| crystal | case | theory | remark | result |
|---|---|---|---|---|
| indium gallium oxide (amorphous, 1 In per 5 Ga) | O atom (bonded to 2 In and 1 Ga; 3.41 Å from the defect) at an O vacancy (charge +2; the missing O was bonded to 1 In and 2 Ga; nearest metals Ga at 2.1 Å, In at 2.3 Å, Ga at 3.1 Å, Ga at 3.5 Å and In at 3.6 Å) | LAK on r2SCAN geometries | such values missed their lab check; a learned potential made the glass | ¹⁷O quadrupole coupling constant (C_Q) 5.82 MHz |
| amorphous-phase Ga₂O₃ | O atom (bonded to 3 Ga; 3.90 Å from the defect) at interstitial H (charge -1; as H on metal; nearest metals Ga at 1.6 Å, Ga at 1.8 Å, Ga at 3.3 Å, Ga at 3.3 Å and Ga at 3.4 Å) | HSE06 on r2SCAN geometries | such values missed their lab check; a learned potential made the glass; usually not the lowest form at this charge | ¹⁷O quadrupole coupling constant (C_Q) 6.10 MHz |
| indium gallium oxide (amorphous, 1 In per 1 Ga) | O atom (bonded to 1 In and 2 Ga; 1.54 Å from the defect) at interstitial H (charge -1; as a hydroxyl; nearest metals Ga at 2.3 Å, In at 2.6 Å, In at 2.7 Å, Ga at 2.7 Å and Ga at 2.7 Å) | r2SCAN | such values missed their lab check; a learned potential made the glass; metals trap two of the electrons, and in HSE06 such forms are almost never as stable as charge +1; includes a lasting rearrangement of the glass | ¹⁷O quadrupole coupling constant (C_Q) 4.45 MHz; electric field gradient asymmetry parameter 0.35 |
| amorphous In-Ga-Zn oxide (In:Ga:Zn = 2:1:2) | O atom (bonded to 2 In, 1 Ga and 1 Zn; 2.82 Å from the defect) at an O vacancy (charge 0; the missing O was bonded to 2 In, 1 Ga and 1 Zn; nearest metals Zn at 1.5 Å, Ga at 1.6 Å, In at 2.7 Å, In at 2.7 Å and Zn at 3.2 Å) | r2SCAN | such values missed their lab check; a learned potential made the glass | ¹⁷O quadrupole coupling constant (C_Q) -2.52 MHz; electric field gradient asymmetry parameter 0.68 |
| a-In–Ga–Zn–O with cation ratio In:Ga:Zn = 3:2:1 | O atom (neighbours Ga at 1.81 Å (which has 4 O), In at 2.14 Å (6 O), In at 2.21 Å (5 O); 3.12 Å from the defect) at an O vacancy (charge 0; the missing O was bonded to 1 In, 1 Ga and 2 Zn; nearest metals Ga at 1.7 Å, Zn at 2.0 Å, In at 2.4 Å, Zn at 2.5 Å and Ga at 3.2 Å) | HSE06 on r2SCAN geometries | such values missed their lab check; a learned potential made the glass | ¹⁷O quadrupole coupling constant (C_Q) 5.54 MHz; electric field gradient asymmetry parameter 0.82 |
| a-In–Ga–Zn–O with cation ratio In:Ga:Zn = 1:1:2 | O atom (bonded to 1 In and 3 Zn; 3.49 Å from the defect) at interstitial H (charge +1; as a hydroxyl; nearest metals Zn at 2.3 Å, Zn at 2.4 Å, Ga at 2.8 Å, Zn at 3.1 Å and Ga at 3.2 Å) | r2SCAN | such values missed their lab check; a learned potential made the glass | ¹⁷O quadrupole coupling constant (C_Q) 2.15 MHz; electric field gradient asymmetry parameter 0.85 |
| indium gallium oxide (amorphous, 1 In per 2 Ga) | O atom (bonded to 1 In and 2 Ga at 1.91 to 2.10 Å), no defects, quench #7 | HSE06 on r2SCAN geometries | such values missed their lab check; a learned potential made the glass | ¹⁷O quadrupole coupling constant (C_Q) 5.76 MHz |
| indium zinc oxide (amorphous, 1 In per 1 Zn) | O atom (neighbours Zn at 1.90 Å (which has 4 O), Zn at 1.95 Å (4 O), Zn at 1.99 Å (4 O), In at 2.25 Å (5 O); 2.86 Å from the defect) at interstitial H (charge -1; as H on metal; nearest metals In at 1.8 Å, In at 2.7 Å, Zn at 2.9 Å, In at 2.9 Å and Zn at 3.5 Å) | LAK on r2SCAN geometries | such values missed their lab check; a learned potential made the glass; the structure isn't a minimum in HSE06; usually not the lowest form at this charge | ¹⁷O quadrupole coupling constant (C_Q) -2.47 MHz; electric field gradient asymmetry parameter 0.67 |